Calculated properties

* clean amorphous HfO2 after replacing O with 2 Br at 0.8 nm⁻², recoil ejection of Br from the surface, Br recoil perpendicular to and away from the surface, site 0.40 Å below the outermost atom, 2 Br–Hf surface bonds, cell area 1.19 nm², 0 K: r²SCAN molecular dynamics (remark: not checked against measurements; the fragment may still share charge with the slab where its flight was stopped; a learned potential made the glass; from the kinematics of one elastic head-on hit from behind, so not a sputtering threshold) min. He ion impact energy for threshold recoil 35.1 eV, min. Ne ion impact energy for threshold recoil 9.92 eV, min. Ar ion impact energy for threshold recoil 7.18 eV, min. Kr ion impact energy for threshold recoil 6.39 eV, min. Xe ion impact energy for threshold recoil 6.79 eV, lowest primary electron energy able to impart the threshold recoil 195 keV
* initially bare Si(100), with buckled dimers (p(2×2)), then modified (added HF: 6.8 per nm²), recoil ejection of F from the surface, kick along the outward normal to the F atom, which has 1 F-Si bond to the surface and is outermost, 1.18 nm² cell at 0 K: r²SCAN molecular dynamics (remark: this method missed its lab check on differences between elements' cohesive energies; from the kinematics of one elastic head-on hit from behind, so not a sputtering threshold) min. He ion impact energy for threshold recoil 12.3 eV, min. Ne ion impact energy for threshold recoil 7.09 eV, min. Ar ion impact energy for threshold recoil 8.11 eV, min. Kr ion impact energy for threshold recoil 11.8 eV, min. Xe ion impact energy for threshold recoil 16.0 eV, lowest primary electron energy able to impart the threshold recoil 58.1 keV